Computed values

Compound; Symmetry; System; Functional; Result; measured
MgBe2P2; P-3m1; -; r2SCAN; cell volume per atom 14.2 A^3/atom; -
zirconium sulfide ZrS2; Fd-3m; -; HSE06; calculated minimum direct energy gap 1.242 eV; -
BaSr5O6; P-62m; -; GW (G0W0@r²SCAN); calculated band gap Eg 4.43 eV; -
Al2IBr; C2/m; -; r²SCAN+D3(BJ); "harmonic average of the effective mass of holes over crystal directions 0.301 m_0; G_Hill 7.72 GPa; Young's modulus (Voigt–Reuss–Hill average) 19.63 GPa; Hill-averaged Poisson ratio 0.271"; -
Ga2Al2AsBi3; P3m1; -; PBEsol; "G_Hill 22.75 GPa; Young's modulus (Voigt–Reuss–Hill average) 58.64 GPa; C11 77.32 GPa; C12 34.28 GPa; C13 23.71 GPa; C33 98.44 GPa"; -
Mg2Sc2Cu intermetallic; I4/mmm; -1.5% uniaxial strain along [100], other dimensions held; r2SCAN; calculated band gap Eg 0.00 eV; -
V4Mo3 intermetallic; R-3m; -; MACE-MPA-0 (machine-learned potential); cell volume per atom 14.4 A^3/atom; -
zinc selenide ZnSe; -; +3.38% shear strain between [110] and [001]; sX-LDA; calculated band gap Eg 2.18 eV; unstrained ZnSe (zincblende, F-43m): band gap = 2.7 eV (298 K)